DFT results

Compound & Space group & System & Method & Mean atomic volume [A^3/atom] \\
\hline
RbInO2 & R-3m & -1.5% uniaxial strain along [0001] & BEEF-vdW & 16.3 \\